Simulation summary

Compound, System, Functional, Remark, Result
substitutional tungsten (W_In) with additional hydrogen near the a-HfO₂/a-In₃GaZn₂O₈ heterointerface, "d_int = 3.0 Å (in a-In₃GaZn₂O₈, from interface #1)", r2SCAN, one site in one model; the passivant doesn't stay bonded at the defect; not checked against measurements, "passivation reaction energy at the midgap Fermi level of amorphous In₃GaZn₂O₈, chemical potential set by H₂ molecules (negative if exothermic) -1.02 eV"
"Si(SiH₃)(SnH₃)(OH)-H + H2O (aqueous Si-H cleavage, SiGeSn cluster model)", "in neat water with 3 additional explicit waters, direct route without adduct formation", ωB97M-V/SMD//B3LYP-D4, this method missed its lab check; the change with temperature is unreliable, "effective activation Gibbs energy at 80 °C (maximum rise above the lowest preceding minimum, reactants included) 122.9 kJ mol⁻¹; per-bond log10 TST rate (rate in s⁻¹) in water alone at T = 80 °C -5.3; effective activation Gibbs energy at 160 °C (maximum rise above the lowest preceding minimum, reactants included) 137.2 kJ mol⁻¹; per-bond log10 TST rate (rate in s⁻¹) in water alone at T = 160 °C -3.6"
clean (001) surface of silicon with 2×1 periodicity, "reaction Si3H8(g) → SiH(SiH3)2* + H* (dissociative adsorption) at neighbouring atoms of two dimers in one row (bare Si and bare Si), lateral cell area of 2.36 nm²", r2SCAN+rVV10, "not checked against measurements; a state with two lone dangling bonds may have a lower, spin-polarized form", E(product) − E(separated reactants) -2.59 eV
*SiH₂OCH₃ → *SiHOCH₃ + *H on TaSi₂(10-12) (Si-terminated), -, r2SCAN+rVV10//rev-vdW-DF2, not checked against measurements; the surface itself rearranges, ΔE_rxn (species adsorbed separately) -0.14 eV